Computed values

When Al7 Ga4 Sr3 (C2/m, #12) is calculated with r2SCAN meta-GGA, the imaginary dielectric function ε$_{2}$ (interband only) at 3 eV is 17 and the imaginary dielectric function ε$_{2}$ (interband only) at 5 eV is 4.3.
We ran r2SCAN meta-GGA on Pd1 Sn1 (P6$_{3}$/mmc, #194) and found that its imaginary dielectric function ε$_{2}$ (interband only) at 0.5 eV is 36, its imaginary dielectric function ε$_{2}$ (interband only) at 0.75 eV is 24, its imaginary dielectric function ε$_{2}$ (interband only) at 1 eV is 24, its imaginary dielectric function ε$_{2}$ (interband only) at 1.25 eV is 13, its imaginary dielectric function ε$_{2}$ (interband only) at 1.5 eV is 10 and its imaginary dielectric function ε$_{2}$ (interband only) at 2 eV is 13.
When Pd8 Sb2 Sn1 (C2/m, #12) is calculated with r2SCAN meta-GGA, the imaginary dielectric function ε$_{2}$ (interband only) at 3 eV is 9.4 and the imaginary dielectric function ε$_{2}$ (interband only) at 5 eV is 6.4.
We ran r2SCAN meta-GGA on Ga2 Sr1 Zn2 (I4/mmm, #139) and found that its imaginary dielectric function ε$_{2}$ (interband only) at 0.5 eV is 26, its imaginary dielectric function ε$_{2}$ (interband only) at 0.75 eV is 20, its imaginary dielectric function ε$_{2}$ (interband only) at 1 eV is 18, its imaginary dielectric function ε$_{2}$ (interband only) at 1.25 eV is 24, its imaginary dielectric function ε$_{2}$ (interband only) at 1.5 eV is 33 and its imaginary dielectric function ε$_{2}$ (interband only) at 2 eV is 11.
When La3PtAl3Ge2 (P-62m) is calculated with r2SCAN meta-GGA, the imaginary dielectric function ε$_{2}$ (interband only) at 0.5 eV is 18, the imaginary dielectric function ε$_{2}$ (interband only) at 0.75 eV is 8.1, the imaginary dielectric function ε$_{2}$ (interband only) at 1 eV is 18, the imaginary dielectric function ε$_{2}$ (interband only) at 1.25 eV is 30, the imaginary dielectric function ε$_{2}$ (interband only) at 1.5 eV is 22 and the imaginary dielectric function ε$_{2}$ (interband only) at 2 eV is 24.
When Al1 Rh4 Zn2 Zr1 (P4/mmm, #123) is calculated with r2SCAN meta-GGA, the imaginary dielectric function ε$_{2}$ (interband only) at 0.5 eV is 26, the imaginary dielectric function ε$_{2}$ (interband only) at 0.75 eV is 26, the imaginary dielectric function ε$_{2}$ (interband only) at 1 eV is 24, the imaginary dielectric function ε$_{2}$ (interband only) at 1.25 eV is 25, the imaginary dielectric function ε$_{2}$ (interband only) at 1.5 eV is 24 and the imaginary dielectric function ε$_{2}$ (interband only) at 2 eV is 20.
We ran r2SCAN+rVV10 on Hg4 S1 Se2 Te1 (I$\bar{4}$2m, #121) and found that its imaginary dielectric function ε$_{2}$ (interband only) at 3 eV is 6.9 and its imaginary dielectric function ε$_{2}$ (interband only) at 5 eV is 7.4.
When Al2 Au1 Cr1 Ir2 Ti2 (P$\bar{4}$m2, #115) is calculated with r2SCAN meta-GGA, the imaginary dielectric function ε$_{2}$ (interband only) at 3 eV is 19 and the imaginary dielectric function ε$_{2}$ (interband only) at 5 eV is 11.
When Sr2MgAu3In4 (P-4m2) is calculated with r2SCAN meta-GGA, the imaginary dielectric function ε$_{2}$ (interband only) at 3 eV is 8.5 and the imaginary dielectric function ε$_{2}$ (interband only) at 5 eV is 4.8.
When Sr2AuGa3Sn4 (P-4m2) is calculated with r2SCAN meta-GGA, the imaginary dielectric function ε$_{2}$ (interband only) at 3 eV is 19 and the imaginary dielectric function ε$_{2}$ (interband only) at 5 eV is 4.9.
When Al1 Au6 Ca1 (P4/mmm, #123) is calculated with r2SCAN meta-GGA, the imaginary dielectric function ε$_{2}$ (interband only) at 3 eV is 7.5 and the imaginary dielectric function ε$_{2}$ (interband only) at 5 eV is 5.1.
When Nb1 Rh6 Sc1 (Fm$\bar{3}$m, #225) is calculated with r2SCAN meta-GGA, the imaginary dielectric function ε$_{2}$ (interband only) at 3 eV is 25 and the imaginary dielectric function ε$_{2}$ (interband only) at 5 eV is 9.7.
We ran r2SCAN meta-GGA on In1 Pd5 Zn2 (I4/mmm, #139) and found that its imaginary dielectric function ε$_{2}$ (interband only) at 3 eV is 8.9 and its imaginary dielectric function ε$_{2}$ (interband only) at 5 eV is 5.5.
We ran r2SCAN meta-GGA on Mg1 Nb1 Zr2 (P4/mmm, #123) and found that its imaginary dielectric function ε$_{2}$ (interband only) at 0.5 eV is 70, its imaginary dielectric function ε$_{2}$ (interband only) at 0.75 eV is 46, its imaginary dielectric function ε$_{2}$ (interband only) at 1 eV is 29, its imaginary dielectric function ε$_{2}$ (interband only) at 1.25 eV is 29, its imaginary dielectric function ε$_{2}$ (interband only) at 1.5 eV is 22 and its imaginary dielectric function ε$_{2}$ (interband only) at 2 eV is 18.
We ran r2SCAN meta-GGA on Au7 Sc1 Zn5 (Imm2, #44) and found that its imaginary dielectric function ε$_{2}$ (interband only) at 3 eV is 11 and its imaginary dielectric function ε$_{2}$ (interband only) at 5 eV is 4.9.
We ran r2SCAN meta-GGA on Cr1 Ni1 V2 (P4/mmm, #123) and found that its imaginary dielectric function ε$_{2}$ (interband only) at 3 eV is 29 and its imaginary dielectric function ε$_{2}$ (interband only) at 5 eV is 11.
When Mg3 Pt5 (Cmmm, #65) is calculated with r2SCAN meta-GGA, the imaginary dielectric function ε$_{2}$ (interband only) at 0.5 eV is 66, the imaginary dielectric function ε$_{2}$ (interband only) at 0.75 eV is 62, the imaginary dielectric function ε$_{2}$ (interband only) at 1 eV is 48, the imaginary dielectric function ε$_{2}$ (interband only) at 1.25 eV is 32, the imaginary dielectric function ε$_{2}$ (interband only) at 1.5 eV is 23 and the imaginary dielectric function ε$_{2}$ (interband only) at 2 eV is 20.
When Rh2 Sn3 Y2 (C2/m, #12) is calculated with r2SCAN meta-GGA, the imaginary dielectric function ε$_{2}$ (interband only) at 0.5 eV is 33, the imaginary dielectric function ε$_{2}$ (interband only) at 0.75 eV is 29, the imaginary dielectric function ε$_{2}$ (interband only) at 1 eV is 28, the imaginary dielectric function ε$_{2}$ (interband only) at 1.25 eV is 29, the imaginary dielectric function ε$_{2}$ (interband only) at 1.5 eV is 24 and the imaginary dielectric function ε$_{2}$ (interband only) at 2 eV is 18.
When TiRh5In4 (P4/mmm) is calculated with r2SCAN meta-GGA, the imaginary dielectric function ε$_{2}$ (interband only) at 0.5 eV is 50, the imaginary dielectric function ε$_{2}$ (interband only) at 0.75 eV is 45, the imaginary dielectric function ε$_{2}$ (interband only) at 1 eV is 30, the imaginary dielectric function ε$_{2}$ (interband only) at 1.25 eV is 23, the imaginary dielectric function ε$_{2}$ (interband only) at 1.5 eV is 19 and the imaginary dielectric function ε$_{2}$ (interband only) at 2 eV is 17.
We ran r2SCAN meta-GGA on Rh2 Sn1 Y1 (P6$_{3}$/mmc, #194) and found that its imaginary dielectric function ε$_{2}$ (interband only) at 3 eV is 8.7 and its imaginary dielectric function ε$_{2}$ (interband only) at 5 eV is 8.8.
When NiIr5Zn6 (Cmmm) is calculated with r2SCAN meta-GGA, the imaginary dielectric function ε$_{2}$ (interband only) at 3 eV is 12 and the imaginary dielectric function ε$_{2}$ (interband only) at 5 eV is 5.0.
When SrAl(PO4)2 (P-3m1) is calculated with r2SCAN meta-GGA, the imaginary dielectric function ε$_{2}$ (interband only) at 3 eV is 0.08 and the imaginary dielectric function ε$_{2}$ (interband only) at 5 eV is 0.01.
When B1 Ir6 Ti2 (P4/mmm, #123) is calculated with r2SCAN meta-GGA, the imaginary dielectric function ε$_{2}$ (interband only) at 0.5 eV is 14, the imaginary dielectric function ε$_{2}$ (interband only) at 0.75 eV is 18, the imaginary dielectric function ε$_{2}$ (interband only) at 1 eV is 26, the imaginary dielectric function ε$_{2}$ (interband only) at 1.25 eV is 25, the imaginary dielectric function ε$_{2}$ (interband only) at 1.5 eV is 19 and the imaginary dielectric function ε$_{2}$ (interband only) at 2 eV is 35.
When YCu4Al8 (I4/mmm) is calculated with r2SCAN meta-GGA, the imaginary dielectric function ε$_{2}$ (interband only) at 3 eV is 22 and the imaginary dielectric function ε$_{2}$ (interband only) at 5 eV is 6.5.
We ran r2SCAN meta-GGA on Ga1 Zn11 Zr1 (C2/m, #12) and found that its imaginary dielectric function ε$_{2}$ (interband only) at 0.5 eV is 43, its imaginary dielectric function ε$_{2}$ (interband only) at 0.75 eV is 31, its imaginary dielectric function ε$_{2}$ (interband only) at 1 eV is 31, its imaginary dielectric function ε$_{2}$ (interband only) at 1.25 eV is 32, its imaginary dielectric function ε$_{2}$ (interband only) at 1.5 eV is 35 and its imaginary dielectric function ε$_{2}$ (interband only) at 2 eV is 36.
When Ge4 Pd3 Rh1 Sr2 (P$\bar{4}$m2, #115) is calculated with r2SCAN meta-GGA, the imaginary dielectric function ε$_{2}$ (interband only) at 0.5 eV is 38, the imaginary dielectric function ε$_{2}$ (interband only) at 0.75 eV is 43, the imaginary dielectric function ε$_{2}$ (interband only) at 1 eV is 41, the imaginary dielectric function ε$_{2}$ (interband only) at 1.25 eV is 28, the imaginary dielectric function ε$_{2}$ (interband only) at 1.5 eV is 21 and the imaginary dielectric function ε$_{2}$ (interband only) at 2 eV is 12.
We ran r2SCAN meta-GGA on Au2 In4 Pd3 (C2/m, #12) and found that its imaginary dielectric function ε$_{2}$ (interband only) at 3 eV is 10 and its imaginary dielectric function ε$_{2}$ (interband only) at 5 eV is 5.8.
When Si2 Ti2 W1 (P4/mbm, #127) is calculated with r2SCAN meta-GGA, the imaginary dielectric function ε$_{2}$ (interband only) at 0.5 eV is 68, the imaginary dielectric function ε$_{2}$ (interband only) at 0.75 eV is 53, the imaginary dielectric function ε$_{2}$ (interband only) at 1 eV is 39, the imaginary dielectric function ε$_{2}$ (interband only) at 1.25 eV is 33, the imaginary dielectric function ε$_{2}$ (interband only) at 1.5 eV is 25 and the imaginary dielectric function ε$_{2}$ (interband only) at 2 eV is 19.
We ran r2SCAN meta-GGA on Dy5Si3B (P63/mcm) and found that its imaginary dielectric function ε$_{2}$ (interband only) at 3 eV is 12 and its imaginary dielectric function ε$_{2}$ (interband only) at 5 eV is 9.7.
When Bi2 In1 La1 (P4/mmm, #123) is calculated with r2SCAN+rVV10, the imaginary dielectric function ε$_{2}$ (interband only) at 3 eV is 13 and the imaginary dielectric function ε$_{2}$ (interband only) at 5 eV is 7.6.
We ran r2SCAN meta-GGA on Ba2 In6 Sn1 (P$\bar{3}$m1, #164) and found that its imaginary dielectric function ε$_{2}$ (interband only) at 0.5 eV is 114, its imaginary dielectric function ε$_{2}$ (interband only) at 0.75 eV is 52, its imaginary dielectric function ε$_{2}$ (interband only) at 1 eV is 46, its imaginary dielectric function ε$_{2}$ (interband only) at 1.25 eV is 43, its imaginary dielectric function ε$_{2}$ (interband only) at 1.5 eV is 33 and its imaginary dielectric function ε$_{2}$ (interband only) at 2 eV is 19.
We ran r2SCAN meta-GGA on Sr2AuZn (P21/m) and found that its imaginary dielectric function ε$_{2}$ (interband only) at 0.5 eV is 63, its imaginary dielectric function ε$_{2}$ (interband only) at 0.75 eV is 51, its imaginary dielectric function ε$_{2}$ (interband only) at 1 eV is 26, its imaginary dielectric function ε$_{2}$ (interband only) at 1.25 eV is 19, its imaginary dielectric function ε$_{2}$ (interband only) at 1.5 eV is 13 and its imaginary dielectric function ε$_{2}$ (interband only) at 2 eV is 6.2.